DFT results

With GGA-PBEsol, we obtain for a (001)-oriented Ta2NbW3Mo6 surface (#71) (thickness t = 13.4 Å) a workfunction of 4.64 eV.
Calculations on a neutral As vacancy in LiBeAs (#186) (calculated in a cell of 72 atoms) with TASK yield a net spin magnetisation per cell of 0.996 μ_B and a max. atomic spin moment ms of 0.232 μ_B.
Calculations on Co2NiCu (#119) with GGA-PBEsol yield a DOS near EF (about ±0.2 eV) of 1.117 states/eV per atom, a Fermi velocity averaged over the Fermi surface of 2.532 10⁵ m/s, a spin polarisation of the electronic states near the Fermi level of -70.55 %, a G_Hill of 93.19 GPa, a Hill-averaged Young's modulus of 244.6 GPa and a C11 of 281.9 GPa.
Calculations on Sb substituting for Te in KNaCu2Te2 (#164) (substitution level 1/8) with r²SCAN (remark: doubtful) yield a net spin magnetisation per cell of 0.374 μ_B and a max. atomic spin moment ms of 0.031 μ_B.
With PBEsol+DMFT, we obtain for MnFeS3 (#11) a largest local d moment surviving at long times in the paramagnet of 2.372 μ_B and an instantaneous d-shell moment (maximum over sites) of 2.824 μ_B.
With GGA-PBEsol, we obtain for a (100)-oriented Hg2SeTe surface (#31) (thickness t = 13.4 Å) a valence band maximum below the vacuum level of 5.01 eV.
Calculations on MgZnS2 (#31) with r²SCAN yield a volume per atom of 21.1 Å^3/atom.
With r2SCAN+rVV10, we obtain for a neutral Pt vacancy (next to 4 Mn and 8 Pt) in MnCoPt6 (#123) (calculated in a cell of 32 atoms) (remark: not the ground state; doubtful) a net spin magnetisation per cell of 31.42 μ_B.
With GGA-PBEsol, we obtain for a slab cut parallel to the (11-20) plane of KZnP (thickness ≈ 10 Å, indices referred to the ordered cell, Cs substituted for the outermost K) a mean nearest-neighbour (NN) spacing of 2.585 Å, a vertical height h between the lowest and highest atoms of 9.464 Å and a first-neighbor distance from a substitutional site to the film's host atoms of 3.430 Å.
With GGA-PBEsol, we obtain for a neutral vanadium vacancy in CsVI3 (#194) (calculated in a cell of 30 atoms) (remark: not the ground state) a calculated energy separation between the highest filled and lowest empty states of 0.197 eV.
Calculations on Ag9Cu (#47) with GGA-PBEsol yield a volume per atom of 16.2 Å^3/atom.
Calculations on Si substituting for Ga in LaRu2Ga3 (#191) (substitution level 1/18) with HSE yield a DOS near EF (about ±0.4 eV) of 0.540 states/eV per atom.
Calculations on Ba10AsP5 (#38) with r²SCAN yield an E_form of -1.15 eV per atom.
Calculations on Pd8AgZn2 (#71) with optB88-vdW (remark: doubtful: it includes the strain energy of another functional's geometry) yield an E_form of -0.16 eV per atom.
Calculations on Cd2V2O7 (C2/m) with MACE-MPA-0 (machine-learned potential) yield a bulk modulus B of 81 GPa.
With PET-MAD-S 1.6 (machine-learned potential), we obtain for Y4C2Te (R-3m) a volume per atom of 23.2 Å^3/atom.